Computed values

BiAl(BO₃)₂ in R3̄, no. 148, reaction: cathode_Li / the RPA on a reaction (on r2SCAN's orbitals, with some energies from r2SCAN) (remark: from its rivals) / RPA-calculated mean Li half-cell voltage on discharge to 1.5 V: 2.62 V
ZrSnO₄ in P2/c, no. 13, reaction: cathode_Li / the RPA on a reaction (on r2SCAN's orbitals, with some energies from r2SCAN) (remark: from its rivals) / RPA-calculated mean Li half-cell voltage on discharge to 1.5 V: 1.82 V
La₃BiO₇ in Cmcm, no. 63 / the RPA on a reaction (on r2SCAN's orbitals) / RPA-calculated mean Li half-cell voltage on discharge to 1.5 V: 2.14 V